Calculated properties

Calculations on indium(II) oxide (InO) (Immm, no. 71) with HSE12s yield a mean electron mass of 0.18 electron masses.
With PBEsol+DMFT, we obtain for TaTiMn (Imma, no. 74) a largest lasting moment of a d shell in the paramagnet of 0.316 μB, a largest instantaneous moment of a d shell of 2.025 μB and a mass enhancement of the quasiparticles of 1.256.
Calculations on CoFe (Cmme, no. 67) with PBEsol yield a net moment of 2.09 μB per atom. Experimentally, CoFe (ordered CsCl type, Pm-3m) has a saturation moment per atom of 2.5 μB (298 K, atomically ordered, approximate value).
Calculations on CaCuAsF (P4/nmm, no. 129) with WC yield a density of states within about 0.2 eV of the Fermi level of 0.399 states/eV per atom.
With r2SCAN, we obtain for MgCdHfO4 (Imma) an energy of formation of -2.88 eV per atom.
Calculations on Nb5Te4 (I4/m, no. 87) (+3% uniaxial strain parallel to [001]) with r2SCAN (remark: doubtful: the average over energy may be far from the value at the Fermi level itself, and can even change the other way) yield a density of states within about 0.2 eV of the Fermi level of 0.609 states/eV per atom.
With r²SCAN+rVV10, we obtain for Na2Ge2Se5 (P21/c, no. 14) a computed band gap of 2.15 eV.
With PET-MAD-S 1.6 (machine-learned potential), we obtain for Rb4BeAsP (P1) a bulk modulus of 17 GPa.
With rev-vdW-DF2, we obtain for HfZrRu2N4 (P3m1, no. 156) a volume of 12.9 Å³ per atom.
With PBEsol, we obtain for Mn8Co10NiPd (I4/mmm, no. 139) (at a pressure of 2.5 GPa) a volume of 11.0 Å³ per atom.
Calculations on Cs2TcF6 (P-3m1, no. 164) (sheared by +0.75% between the [1-100] and [0001] axes) with r2SCAN yield a mean distance to the nearest neighbour of 2.204 Å, a shortest distance from Tc to its first shell of neighbours of 1.946 Å and a longest distance from Tc to its first shell of neighbours of 1.946 Å.
With evGW0@r²SCAN, we obtain for AgLiWO4 (I-4) a computed band gap of 4.85 eV.